Calculated properties

Q: What does r2SCAN give for the (110) surface of TaW<sub>2</sub>Mo<sub>8</sub> intermetallic (C2/m, no. 12) (4.1 Å film)?
A: The DOS within ~0.2 eV of E<sub>F</sub> is 0.837 states/eV per atom.

Q: What does HSE06 give for the iridium monoboride(100) surface (P4/nmm, no. 129) (17.1 Å film)?
A: The DOS within ~0.2 eV of E<sub>F</sub> is 0.272 states/eV per atom.

Task: estimate the PBEsol result for the (10-10) surface of NbV<sub>5</sub> intermetallic (P-3m1, no. 164) (14.8 Å film).
Answer: DOS within ~0.2 eV of E<sub>F</sub> 1.597 states/eV per atom

Task: estimate the PBEsol result for a (100) film of BaAu2InSn (about 9 Å thick, with Pd for the outermost Au) (remark: doubtful).
Answer: DOS within ~0.2 eV of E<sub>F</sub> 0.739 states/eV per atom

Task: estimate the BEEF-vdW result for CaIrGaAl (R3m).
Answer: DOS within ~0.2 eV of E<sub>F</sub> 0.394 states/eV per atom and ⟨v<sub>F</sub>⟩ 5.415 10⁵ m/s

Q: What does HSE06 give for a (110) surface slab of MnAu<sub>8</sub>Cu<sub>2</sub> intermetallic (about 8 Å thick (on the ordered crystal's own axes), with Ag for the outermost Au)?
A: The DOS within ~0.2 eV of E<sub>F</sub> is 0.270 states/eV per atom and the highest spin magnetic moment among all atomic sites is 4.552 μB.

Task: estimate the r2SCAN+D3(BJ)-ATM result for Zr<sub>4</sub>CN<sub>3</sub> (P-3m1, no. 164).
Answer: DOS within ~0.2 eV of E<sub>F</sub> 0.261 states/eV per atom

Task: estimate the r2SCAN result for the (100) surface of Hf<sub>2</sub>Ni<sub>2</sub>Ga intermetallic (P4/mbm, no. 127) (10.3 Å film).
Answer: DOS within ~0.2 eV of E<sub>F</sub> 0.777 states/eV per atom

Task: estimate the HISS+SOC result for the (100) surface of IrPdGe2 (Pmn21) (7.3 Å film).
Answer: DOS within ~0.2 eV of E<sub>F</sub> 0.340 states/eV per atom

Q: What does HSE06 give for NbMo<sub>8</sub> intermetallic (I4/mmm, no. 139)?
A: The DOS within ~0.2 eV of E<sub>F</sub> is 0.405 states/eV per atom.

Task: estimate the r2SCAN+SOC result for the (101) surface of Y3Ge2 (P4/mbm) (7.3 Å film).
Answer: DOS within ~0.2 eV of E<sub>F</sub> 0.834 states/eV per atom

Q: What does r2SCAN give for the (100) surface of FeIr2Ni (I-4m2) (7.3 Å film)?
A: The DOS within ~0.2 eV of E<sub>F</sub> is 0.832 states/eV per atom, the spin polarization near E<sub>F</sub> is -8.21 % and the highest spin magnetic moment among all atomic sites is 3.262 μB.

Q: What does r2SCAN give for the (110) surface of FePt5Zn4 (P4/mmm) (6.0 Å film) (remark: doubtful)?
A: The DOS within ~0.2 eV of E<sub>F</sub> is 0.345 states/eV per atom and the spin polarization near E<sub>F</sub> is -41.10 %.

Q: What does LDA give for the (001) surface of CrAl2 (I41/amd) (11.5 Å film)?
A: The DOS within ~0.2 eV of E<sub>F</sub> is 0.597 states/eV per atom, the spin polarization near E<sub>F</sub> is 12.48 % and the highest spin magnetic moment among all atomic sites is 3.453 μB.

Q: What does PBEsol give for the (10-10) surface of Ba<sub>2</sub>Ca<sub>7</sub> intermetallic (P-31m, no. 162) (11.9 Å film)?
A: The DOS within ~0.2 eV of E<sub>F</sub> is 1.615 states/eV per atom.

Task: estimate the HSEsol result for Ca<sub>2</sub>LaNi intermetallic (P4mm, no. 99).
Answer: DOS within ~0.2 eV of E<sub>F</sub> 0.606 states/eV per atom and ⟨v<sub>F</sub>⟩ 4.368 10⁵ m/s